First-principles data

When a H–H defect pair (Hᵢ–Hᵢ) in rutile titanium dioxide (charge +1, spin 1/2, about C1 symmetry, nucleus: Ti with 6 O at 1.99 to 2.04 Å, with the most spin) is calculated with HSE06 (remark: this charge is never the stable one), the spin density integrated over the atom's Voronoi cell is 0.714 electrons, the s contribution to the site's PAW-sphere spin magnetisation is 0.006 electrons, the atomic p spin population ρp (PAW sphere) is 0.006 electrons and the Nd↑ − Nd↓ in the atom's PAW sphere is 0.694 electrons.